## antiperovskite Ce3AlN
r2SCAN meta-GGA results
remark: the magnetic order is undecided
largest atomic moment: 0.77 μB
magnetisation: 0.26 T
size of the spin polarisation at Fermi level: 58 %
lead of parallel spins over the best other order: 0.0 meV per magnetic atom

## hexagonal ordered Mg0.75Zn0.25 [P63/mmc, #194]
r2SCAN meta-GGA results
volume: 19.5 Å³ per atom

## cubic Cs2AgYBr6 [Fm-3m, #225]
r2SCAN+rVV10 results
magnetic moment: 0.00 μB per atom

## hexagonal ZrBeB [P-6m2, #187]
PBEsol, harmonic results
lowest optical phonon at Γ (negative if imaginary) by PBEsol: 332 cm⁻¹
highest phonon at Γ without the LO shift by PBEsol: 704 cm⁻¹
lowest phonon among the waves that double the cell (negative if imaginary) by PBEsol: 180 cm⁻¹
most imaginary phonon (negative, or 0 if there is none) by PBEsol: 0 cm⁻¹
top of the phonon spectrum by PBEsol: 710 cm⁻¹
mean phonon frequency by PBEsol: 415 cm⁻¹

## elpasolite Cs2KAlF6, gap: HSE06, wavelength: 193, thickness: 500
r2SCAN with independent particles and HSE06's gap, at long wavelengths results
long-wave refractive index by independent particles: 1.48
long-wave birefringence by independent particles: 0.000

## NaCl-type SnAs
PBEsol, fully quasi-harmonic results
mean linear thermal expansion at 300 K in the full quasi-harmonic approximation by PBEsol: 18.9 10⁻⁶/K

## trigonal Li2SiF6 [P321, #150]
HSE06, on the structure from r2SCAN+rVV10, of the electrons alone, at long wavelengths results
refractive index in HSE06: 1.385
birefringence in HSE06: 0.007

## orthorhombic K2CuTaSe4 [Fddd, #70]
DD-r2SCANH with spin-orbit coupling results
calculated band gap: 3.49 eV